Calculations on Cr on W's site in 2H-WSe2 (P63/mmc) with DD-RSH-CAM (remark: less sure for a partly filled d or f shell; a charge may not be stable; this method missed its lab check) yield a transition level above valence band (-1/-2) of 1.48 eV and a transition level below conduction band (-1/-2) of 0.03 eV.
With HISS, we obtain for the hydrogen-phosphorus pair (H_i–P_Si) in β-trisilicon tetranitride (net spin 1 μB at charge +1 and 0 μB at charge 0) (remark: it has rearranged away from the named sites; one charge is never the lowest (negative U); this method missed its lab check) a transition level above valence band (+1/0) of 1.81 eV and a transition level below conduction band (+1/0) of 4.82 eV.
With G₀W₀@r2SCAN + r2SCAN relaxation energies, we obtain for a carbon-on-tantalum substitution in ferroelectric lithium metatantalate (R3c) (remark: the host's gap is unsure; the carriers probably lie mostly on the host's atoms; not converged with the cell's size; not checked against measurements) a transition level above valence band (+3/-1) of 1.78 eV.
With DD-RSH-CAM, we obtain for a chromium-on-boron substitution in h-boron nitride (remark: less sure for a partly filled d or f shell; a charge may not be stable; this method missed its lab check) a transition level above valence band (-1/-2) of 6.52 eV and a transition level below conduction band (-1/-2) of 0.21 eV.
Calculations on Pt on Ge's site in zinc-blende GeSi (F-43m) with r2SCAN with HSE06 band edges (remark: spin-orbit coupling matters here, and is left out; less sure for a partly filled d or f shell) yield a transition level above valence band (+1/0) of 0.21 eV, a transition level below conduction band (+1/0) of 0.88 eV, a transition level above valence band (0/-1) of 0.69 eV and a transition level below conduction band (0/-1) of 0.40 eV.
Calculations on phosphorus atom replacing sulfur in a free-standing GaS monolayer with dielectric-dependent range-separated hybrid r2SCAN (remark: such values missed their lab check) yield a transition level above valence band (+1/0) of 0.53 eV, a transition level below conduction band (+1/0) of 3.76 eV, a transition level relative to the vacuum level (+1/0) of -6.80 eV, a transition level above valence band (0/-1) of 1.92 eV, a transition level below conduction band (0/-1) of 2.37 eV and a transition level relative to the vacuum level (0/-1) of -5.42 eV.
Calculations on Te on O's site in β-Ga2O3 (C2/m) (on the O site with 3 Ga neighbours at a mean 1.91 Å, net spin 0 μB at charge +2 and 1 μB at charge +1) with r2SCAN (remark: one charge is never the lowest (negative U); this method missed its lab check) yield a transition level above valence band (+2/+1) of 1.34 eV and a transition level below conduction band (+2/+1) of 1.68 eV.
With r2SCAN with HSE06 band edges, we obtain for Au on Mg's site in MgO (Fm-3m) (remark: spin-orbit coupling matters here, and is left out; less sure for a partly filled d or f shell; the host's gap may be too narrow; this method missed its lab check) a transition level above valence band (+2/+1) of 1.42 eV, a transition level below conduction band (+2/+1) of 5.12 eV, a transition level above valence band (+1/0) of 2.61 eV, a transition level below conduction band (+1/0) of 3.93 eV, a transition level above valence band (0/-1) of 3.58 eV and a transition level below conduction band (0/-1) of 2.96 eV.
With HSE06, we obtain for interstitial gold in ferroelectric orthorhombic zirconium(IV) oxide (remark: a lower state may be missing; spin-orbit coupling matters here, and is left out; the carriers may be the host's own; less sure for a partly filled d or f shell; a charge may not be stable; the host's gap may be too narrow; this method missed its lab check) a transition level above valence band (+4/+3) of 0.44 eV and a transition level below conduction band (+4/+3) of 5.09 eV.
With HSE06, we obtain for a tungsten-on-scandium substitution in cubic scandium sesquioxide (Ia-3) (on the 8a site with 6 O neighbours at a mean 2.12 Å) (remark: spin-orbit coupling matters here, and is left out; less sure for a partly filled d or f shell; the host's gap may be too narrow) a transition level above valence band (+3/+2) of 2.70 eV, a transition level below conduction band (+3/+2) of 3.02 eV, a transition level above valence band (+2/+1) of 3.45 eV, a transition level below conduction band (+2/+1) of 2.26 eV, a transition level above valence band (+1/0) of 4.03 eV and a transition level below conduction band (+1/0) of 1.68 eV.
Calculations on substitutional Hf–S vacancy complex, with Hf at the Mo site, in freestanding monolayer 2H-MoS2 with rev-vdW-DF2 (remark: such values missed their lab check) yield a transition level above valence band (+1/0) of -0.21 eV, a transition level below conduction band (+1/0) of 1.94 eV, a transition level relative to the vacuum level (+1/0) of -6.37 eV, a transition level above valence band (0/-1) of 0.65 eV, a transition level below conduction band (0/-1) of 1.08 eV and a transition level relative to the vacuum level (0/-1) of -5.51 eV.
Calculations on Co on Ge's site in diamond-cubic Ge (Fd-3m) with DD-RSH-CAM (remark: an unsure finite-size correction; spin-orbit coupling matters here, and is left out; may be too deep; less sure for a partly filled d or f shell; this method missed its lab check) yield a transition level above valence band (0/-1) of 0.06 eV and a transition level below conduction band (0/-1) of 0.66 eV. Experiment gives Ge (Fd-3m) a defect level above the valence band of 0.43 eV (for Co, acceptor, upper of two levels) and a defect level below the conduction band of 0.3 eV (for Co, acceptor).
Calculations on Al on Hf's site in monoclinic HfO2 (P21/c) (net spin 2 μB at charge +1 and 1 μB at charge 0) with r2SCAN (remark: the same atoms are lower as another defect; one charge would lose its carrier to a band; the host itself traps this carrier about as well; this method missed its lab check) yield a transition level above valence band (+1/0) of -0.06 eV and a transition level below conduction band (+1/0) of 4.64 eV.
With HSE06, we obtain for a tungsten-on-silicon substitution in 4H-carborundum (P63mc) (on the 2a site with 4 C neighbours at a mean 1.88 Å) (remark: spin-orbit coupling matters here, and is left out; less sure for a partly filled d or f shell; a charge may not be stable; the host's gap may be too narrow) a transition level above valence band (0/-1) of 3.13 eV and a transition level below conduction band (0/-1) of 0.01 eV.
Calculations on a magnesium-on-zirconium substitution in ordered Hf0.5Zr0.5O2 (P21) (an ordered alloy) with r2SCAN with HSE06 band edges (remark: the host's gap may be too narrow; the carriers probably lie mostly on the host's atoms) yield a transition level above valence band (0/-2) of 1.25 eV and a transition level below conduction band (0/-2) of 4.46 eV.
With HSE06, we obtain for interstitial boron in disilicon dinitride oxide (Cmc21) (remark: a lower state may be missing; the carriers may be the host's own; a charge may not be stable; the host's gap may be too narrow; this method missed its lab check) a transition level above valence band (-2/-3) of 5.92 eV and a transition level below conduction band (-2/-3) of 0.67 eV.